## thallium silver indium bromide (TlAg₂InBr₆) [R3, rhombohedral]
r2SCAN+rVV10 results
hole mass (in the ab plane): 1.5 m_e
hole mass (along c): 0.98 m_e

## ordered Sr₀.₂Ca₀.₈Zn [P4/mmm, tetragonal]
r2SCAN results
resistivity times mean free path along worst axis: 15.6 ×10⁻¹⁶ Ω m²

## intermetallic LaNiIn₅ [P4/mmm, tetragonal]
r2SCAN results
width of hyperbolic range: 0.00 eV
mean interband ε2 from 800 to 2500 nm: 37

## intermetallic Pd₆Cu₅Al [Cmmm, orthorhombic]
r2SCAN results
states at the Fermi level: 0.23 per eV per atom

## intermetallic SrPt₆Ga₄ [P6̄m2, hexagonal]
r2SCAN results
remark: metallic, and in good metals electrons carry most of the heat
bulk over shear modulus: 3.15
longitudinal sound speed: 4.12 km/s
transverse sound speed: 1.95 km/s
mean sound speed: 2.19 km/s
Debye temperature: 255 K
minimum lattice thermal conductivity: 0.68 W/(m K)

## intermetallic V₂RuRh [Amm2, orthorhombic]
r2SCAN results
field gradient Vzz (Ru): -1.81 ×10²¹ V/m²
field gradient's asymmetry (Ru): 0.98
quadrupole coupling size (Ru): 20.2 MHz
highest NQR line (Ru): 5.35 MHz
field gradient Vzz (Rh): 2.18 ×10²¹ V/m²
field gradient's asymmetry (Rh): 0.35

## Cs2Sr2NpO6 [C2/m]
r2SCAN+U results
mean Bader charge (Cs): 0.83 e
mean Bader charge (Sr): 1.59 e
mean Bader charge (Np): 2.75 e
mean Bader charge (O): -1.27 e

## C16H16CuN2O5 [P-1]
r2SCAN+rVV10 results
bulk modulus: 15 GPa

## chrysene (C₁₈H₁₂)
r2SCAN+rVV10 results
nearest neighbours (C–H): 1.08 Å
nearest neighbours (C–C): 1.36 Å

## Eu2PdH4 [Pnma]
r2SCAN results
electron mass (along a): 0.67 m_e
electron mass (along b): 1.1 m_e
electron mass (along c): 2.3 m_e

## barium aluminum plutonium sulfide (Ba₂AlPuS₅) [Cmc2₁, orthorhombic]
r2SCAN+rVV10 results
mean Bader basin volume (Ba): 26.0 Å³
mean Bader basin volume (Al): 5.6 Å³
mean Bader basin volume (Pu): 20.5 Å³
mean Bader basin volume (S): 32.0 Å³

## ZrTi₂NiPd₃As₄ [Pm, monoclinic]
r2SCAN results
states at the Fermi level: 0.14 per eV per atom

## La₃CTe [Pnma, orthorhombic]
r2SCAN+rVV10 results
elastic constant (C11): 73.5 GPa
elastic constant (C12): 37.2 GPa
elastic constant (C13): 39.0 GPa
elastic constant (C22): 107 GPa
elastic constant (C23): 32.0 GPa
elastic constant (C33): 89.3 GPa

## cesium molybdenum oxide (Cs₂Mo₅O₁₆) [C2/c, monoclinic]
r2SCAN shifted to the HSE06 gap results
refractive index at long wavelengths: 2.06
electronic permittivity: 4.24
refractive index at 589 nm: 2.12
birefringence at long wavelengths: 0.049
birefringence at 589 nm: 0.053
Abbe number: 24

## intermetallic Y₂Rh₂Ga [Immm, orthorhombic]
r2SCAN results
resistivity times mean free path along worst axis: 33.2 ×10⁻¹⁶ Ω m²

## Ni3Pt2Zn4 [C2/m]
r2SCAN results
nearest neighbours (Ni–Ni): 2.51 Å
nearest neighbours (Ni–Zn): 2.52 Å
nearest neighbours (Ni–Pt): 2.59 Å

## intermetallic BaIr₆Ga₁₂ [R3̄m, rhombohedral]
r2SCAN results
absorption of a small sphere in water (400 to 700 nm): 14 μm²/μm³
absorption of a small sphere in water (700 to 1350 nm): 7.3 μm²/μm³

## lead niobium sulfide (PbNbS₂) [P6₃/mmc, hexagonal]
r2SCAN results
reflectance (450 nm): 42 %
reflectance (550 nm): 40 %
reflectance (633 nm): 37 %
reflectance (650 nm): 36 %

## Ag2CuF4 [Cmmm]
r2SCAN results
formation energy: -1.35 eV per atom

## intermetallic La₂Au₆Ga [P3̄m1, trigonal]
r2SCAN results
volume: 21.7 Å³ per atom

## intermetallic Ba₂CuZn₂ [C2/m, monoclinic]
r2SCAN results
unscreened plasma energy of free electrons: 2.82 eV
least unscreened plasma energy over polarisations: 2.31 eV
lowest plasmon: 7.62 eV
plasmonic quality −ε1/ε2 at 633 nm: 1.1
sunlight absorbed by an opaque piece: 33 %
daylight through a 10 nm film: 45 %

## Rh(NH₃)₃Cl₃ [P2₁/m, monoclinic]
r2SCAN+rVV10 results
electrons per atom (filled shells, Rh 4d): 7.6
band centre from the valence band top (filled shells, Rh 4d): -1.73 eV
electrons per atom (filled shells, N 2p): 4.2
band centre from the valence band top (filled shells, N 2p): -6.43 eV
electrons per atom (filled shells, H 1s): 0.4
band centre from the valence band top (filled shells, H 1s): -7.30 eV

## YIn(BO₃)₂ [R3̄, rhombohedral]
r2SCAN results
electrons per atom (filled shells, B 2p): 1.0
band centre from the valence band top (filled shells, B 2p): -4.28 eV
electrons per atom (filled shells, O 2p): 4.9
band centre from the valence band top (filled shells, O 2p): -2.62 eV

## Mg5Pt6Sb [Immm]
r2SCAN results
volume: 16.0 Å³ per atom